[r²SCAN] Ca3MgF8 [Immm]: shear modulus (Hill average) = 23.61 GPa, Young's modulus (Hill average) = 64.29 GPa, energy of mixing from MgF2 and CaF2 in the P42/mnm structure = 24.12 meV/atom, Poisson's ratio (Hill average) = 0.361, longitudinal speed of sound in a polycrystal = 6.199 km/s, transverse speed of sound in a polycrystal = 2.888 km/s
[TM] AgAuGaSc [F4̄3m, #216], (110) surface plane, thickness t = 6.9 Å (remark: doubtful: the cells may differ in a second way, such as a distortion that only some of them made, so their differences needn't come from the stated change): density of states within about 0.2 eV of the Fermi level = 0.630 states/eV per atom
[PBEsol] BaIrO₅ [P1̄, #2], Ru-for-Ir substitution, 1-in-4 replacement: substitution energy = -0.87 eV
[PBEsol] GeNb₂Ti [Cmcm, #63]: density of states within about 0.4 eV of the Fermi level = 0.818 states/eV per atom, highest zone-centre vibration of the computed cell = 264.3 cm⁻¹, energy of mixing from Ti3Ge and Nb3Ge in the Cmcm structure = 47.69 meV/atom
[LDA] LaBiIn2O6 [Pmn21]: formation energy = -2.13 eV per atom
[r²SCAN] MgAu2Bi [P4/mmm], (110) surface, 4.8 Å film: work function = 3.86 eV
[PBEsol] Gd₇O₁₂ [R3̄, #148], S-for-O substitution (3-fold site), 1-in-24 replacement: net spin moment of the cell = 98 μB, largest spin moment on one atom = 6.853 μB
[r²SCAN] Al₆Cu₅Rh [Cmmm, #65], (010) surface plane, thickness t = 18.9 Å: surface energy = 1.22 J/m²
[PBEsol] Zr2Nb2Pd [I4/mmm] (remark: without LO-TO splitting): highest zone-center phonon frequency = 235 cm⁻¹
[PET-OMat-S (machine-learned potential)] MnN [I4/mmm, #139], P-for-N substitution, 1-in-16 replacement (remark: doubtful): substitution energy = 2.12 eV
[PBEsol] ordered Ga₀.₃₇₅Al₀.₆₂₅As [Pmm2, #25], neutral As vacancy (site 5 of 6), supercell of 64 atoms: calculated widest gap near the Fermi level = 0.498 eV, calculated gap between filled and empty levels = 0.000 eV
[r²SCAN] BaCu₂Ni [R3m, #160], (112̄0) surface plane, thickness t = 4.2 Å: mean distance to the nearest neighbour = 2.457 Å, distance between the film's outermost nuclei = 2.525 Å, shortest distance between two atoms = 2.305 Å